Computed values

r2SCAN meta-GGA gives the (001) surface of SbO(SO$_4$) (No. 2) (outermost layer a half layer of Sb, subsurface O) a surface energy σ of 0.20 J m-2.
HSE06 hybrid DFT predicts that In$_{Cd}$ in Ag$_2$CdGeTe$_3$Se (No. 8) has a (+/0) level relative to the valence band maximum of 0.63 eV and a donor ionization energy (+/0) of 0.01 eV.
r2SCAN meta-GGA gives the (110) surface of PtSi (platinum monosilicide) (No. 129) (outermost layer PtSi, subsurface PtSi) a vacuum work function of 4.90 eV. Experimentally, PtSi (Pnma) has a work function of 4.97 eV.
r2SCAN meta-GGA predicts that V$_{Mn}^{0}$ in Mn$_2$HfS$_4$ (No. 91) (site 4c at 0.25 0.25 0.38, Mn-rich) has a ΔE$_f$ of 2.74 eV.